DFT results

According to DFT (r2SCAN), TaTiSi in Fddd has a nearest neighbours (Si–Si) of 2.49 Å, a nearest neighbours (Ta–Si) of 2.62 Å and a nearest neighbours (Ti–Si) of 2.63 Å.

According to DFT (r2SCAN), La12Ni6Ga in Im-3 has a nearest neighbours (Ni–Ni) of 2.57 Å, a nearest neighbours (La–Ni) of 2.75 Å and a nearest neighbours (La–Ga) of 3.64 Å.

At the r2SCAN+U level, V2O3F3 in P1 shows a nearest neighbours (V–O) of 1.60 Å and a nearest neighbours (V–F) of 1.85 Å.

According to DFT (r2SCAN), KTeO2F in P21/c has a nearest neighbours (Te–O) of 1.82 Å, a nearest neighbours (Te–F) of 2.10 Å, a nearest neighbours (K–F) of 2.56 Å and a nearest neighbours (K–O) of 2.62 Å.

According to r2SCAN+rVV10, N3S4O2F in P21/c has a nearest neighbours (S–O) of 1.42 Å, a nearest neighbours (N–S) of 1.56 Å and a nearest neighbours (S–F) of 1.58 Å.

According to DFT (r2SCAN), Ga4CoSr in Pmma has a nearest neighbours (Co–Ga) of 2.28 Å and a nearest neighbours (Sr–Co) of 3.15 Å.

According to DFT (r2SCAN), PtIr7Rh2 in P-1 has a nearest neighbours (Ir–Ir) of 2.69 Å, a nearest neighbours (Rh–Ir) of 2.69 Å and a nearest neighbours (Ir–Pt) of 2.72 Å.

According to r2SCAN+rVV10, InAg2AsSe4 in P1 has a nearest neighbours (As–Se) of 2.45 Å, a nearest neighbours (In–Se) of 2.61 Å and a nearest neighbours (Ag–Se) of 2.67 Å.

At the r2SCAN+rVV10 level, CuRb2SbCl6 in Fm-3m shows a nearest neighbours (Cu–Cl) of 2.46 Å, a nearest neighbours (Sb–Cl) of 2.65 Å and a nearest neighbours (Rb–Cl) of 3.61 Å.

At the DFT (r2SCAN) level, AlGaRh2 in Pmma shows a nearest neighbours (Rh–Al) of 2.57 Å and a nearest neighbours (Rh–Ga) of 2.59 Å.

According to DFT (r2SCAN), Rh3Nb2Ca in P4/mmm has a nearest neighbours (Nb–Rh) of 2.64 Å and a nearest neighbours (Ca–Ca) of 3.14 Å.

At the DFT (r2SCAN) level, Cu3ZrY in Cmcm shows a nearest neighbours (Cu–Cu) of 2.41 Å, a nearest neighbours (Zr–Cu) of 2.75 Å and a nearest neighbours (Y–Cu) of 2.95 Å.